DFT results

1. CH2 adsorbed on Ru(0001) precovered with trimethylenemethane at 2.9 per nm², 1.02 nm² cell, tmm: trimethylenemethane: RPBE//rev-vdW-DF2 (remark: the same calculation in rev-vdW-DF2 missed its lab check on clean surfaces) formation energy relative to CH4(g) and H2(g) 1.64 eV, coverage-induced change in adsorption energy from the clean surface (positive if weaker) 0.70 eV
2. interstitial O near the interface of amorphous HfO2 on monolayer WSe2, 6.8 Å into the amorphous HfO2 from interface 2, bonded to 2 Hf + 1 O at charge 0, bonded to 3 Hf at charge -2, Fermi level at the VBM of monolayer WSe2, against O2 molecules: HSE06+D3(BJ) (remark: one site in one model; not checked against measurements) formation energy, charge state 0 0.71 eV
3. amorphous phase of In-Ga-Zn-O with 4:1:1 cation stoichiometry, O atom (bonded to 3 In and 1 Zn; 2.87 Å from the defect) at an O vacancy holding one H (charge -1; as H on metal; the missing O was bonded to 2 In, 1 Ga and 1 Zn; nearest metals Zn at 2.0 Å, In at 2.2 Å, In at 2.3 Å, Ga at 2.5 Å and Ga at 3.3 Å): r2SCAN meta-GGA (remark: not checked against measurements; a learned potential made the glass; it may ionize in a larger cell; metals trap two of the electrons, and in HSE06 such forms are almost never as stable as charge +1; without the cell's charged background, about 0.2 eV higher per unit of positive charge; with the core hole its sign may differ) initial-state O 1s binding energy relative to the average for oxygen in the defect-free film -0.26 eV, initial-state O 1s core-level shift (CLS) from the same atom's binding energy in the pristine structure -0.09 eV
4. a-CaMgSi2O6, reaction Si-O + HF → Si-F + H-O of one molecule with one Si-O bond, for one 1.6 Å Si–O bond chosen for a low-energy transition state, attacked Si bonded to 4 O, leaving O bonded to 1 Si and 2 Ca at 94° and 134° to that bond: r2SCAN on r2SCAN+rVV10 geometries (remark: not checked against measurements; a learned potential made the glass; other bonds change too; the search is unsure in glasses with a metal) encounter complex energy relative to the infinitely separated molecule and glass -0.82 eV
5. MgF2 surface with (110) orientation, reaction Mg(CH3COO)2* → Mg vacancy + Mg(CH3COO)2(g) at a top Mg atom (originally bonded to 5 F), 1.58 nm² supercell: rev-vdW-DF2//r2SCAN+rVV10 (remark: not checked against measurements; a state may be metastable) desorption energy (E_des) of the etch product 4.80 eV
6. alpha-quartz SiO2 (space group P3221), S on O's site next to Zr on Si's site, net spin 1 μB at charge +3 and 0 μB at charge +2, in a metastable form at charge +3: HSE06 hybrid DFT (remark: it has rearranged away from the named sites; an unsure charge correction; such values missed their lab check) full width at half maximum of the emission band at 0 K for electron capture at charge +3 0.66 eV
7. bixbyite yttrium oxide, interstitial Co, at the chemical-potential limit giving the lowest formation energy, Δμ(Co) = 0 eV (elemental reference): r2SCAN with HSE06 band edges (remark: a lower state may be missing; not checked against measurements) formation energy at the VBM for charge state +2 -3.22 eV, formation energy at the VBM for charge state +1 -0.65 eV, formation energy at the VBM for charge state 0 4.03 eV, formation energy at the VBM for charge state -1 8.65 eV, formation energy at the VBM for charge state -2 14.21 eV, midgap formation energy 2.18 eV
8. amorphous Ga2O3, Ga atom (bonded to 5 O; 3.70 Å from the defect) at an O vacancy holding two H (charge +2; as one H on metal and a hydroxyl; the missing O was bonded to 3 Ga; nearest metals Ga at 1.8 Å, Ga at 1.9 Å, Ga at 2.3 Å, Ga at 3.0 Å and Ga at 3.7 Å): LAK on r2SCAN geometries (remark: such values missed their lab check; a learned potential made the glass; the sign means little, as η is near 1) ⁷¹Ga quadrupolar coupling constant C_Q 16.8 MHz
9. zinc-blende ZnS (space group F-43m), P on S's site, charge -1, Td symmetry: r2SCAN meta-GGA ⟨d(P–Zn)⟩ (defect P, 4 neighbors, 64-site cell, 1 k-point) 2.261 angstrom, net integrated spin magnetization 0 μ_B
10. m-Hf0.5Zr0.5O2 (101) slab in vacuum (P21/c, 8 cation layers), alternating Hf and Zr planes, 2 H2O adsorbed per 41 Å² cell on each surface: r2SCAN on r2SCAN+rVV10 geometries (remark: not checked against measurements) total energy referenced to the bulk monoclinic (P21/c) crystal and isolated H2O molecules at T = 0 K 103.8 meV per cation
11. reaction Ti(N(CH3)2)2Cl2(g) + 1/2 [AlCl3]2(g) + 5/2 H2(g) → TiAl(s) + HN(CH3)2(g) + CH3NCH2(g) + 5 HCl(g): ωB97M-V with measured sublimation enthalpies and rev-vdW-DF2's formation energy of the solid (remark: this method missed its lab check) reaction enthalpy at 298 K 6.92 eV
12. amorphous phase of In-Ga-Zn-O with 2:1:2 cation stoichiometry, O atom (bonded to 1 In, 1 Ga and 1 Zn; to 2 In, 1 Ga and 1 Zn without the defect; 2.43 Å from the defect) at an O vacancy holding two H (charge +2; as one H on metal and a hydroxyl; the missing O was bonded to 2 In and 1 Zn; nearest metals In at 1.8 Å, Zn at 2.5 Å, Zn at 2.7 Å, In at 2.8 Å and Zn at 3.2 Å): HSE06 on r2SCAN geometries (remark: such values missed their lab check; a learned potential made the glass; the structure isn't a minimum in HSE06; includes a lasting rearrangement of the glass) C_Q (e²qQ/h) of ¹⁷O 4.74 MHz
13. a-Ru48Si12N40, melt-and-quench method: DFT (PBEsol) (remark: some light atoms bonded to each other; not fully relaxed; a learned potential made the glass) Si–Si distance of closest approach 2.52 angstrom, smallest distance between silicon and nitrogen atoms 1.63 angstrom, smallest distance between silicon and ruthenium atoms 2.25 angstrom, N–N distance of closest approach 1.11 angstrom, smallest distance between nitrogen and ruthenium atoms 1.80 angstrom, Ru–Ru distance of closest approach 2.34 angstrom
14. gas-phase dissociative ionization e⁻ + AsMe2(OiPr) → AsMe(OiPr) + CH3⁺ + 2 e⁻: B2GP-PLYP-D3(BJ)//ωB97X-D3(BJ) (remark: not checked against measurements) thermodynamic threshold energy at 0 K 12.38 eV
15. an extra Mn atom in amorphous Si2N2O, charge +1, Fermi level at mid-gap, mean over cells' lowest sites: HSE06 on r2SCAN geometries (remark: not checked against measurements; a learned potential made the glass; the guest binds to a flaw of the glass in some cells) insertion energy relative to an isolated Mn atom -1.52 eV
16. palladium silicide (Pd2Si) (space group P-62m, #189), B bound to the Pd vacancy, lowest-energy Pd site, B coordinated by 2 Si and 4 Pd: RPBE on rescaled r2SCAN geometries (remark: not checked against measurements; a site further from the vacancy may bind it more) vacancy trapping energy of interstitial boron neglecting zero-point energy (positive when trapping is favorable) -0.06 eV, vacancy trap binding energy for the boron interstitial (attraction positive, r2SCAN ZPVE included) -0.06 eV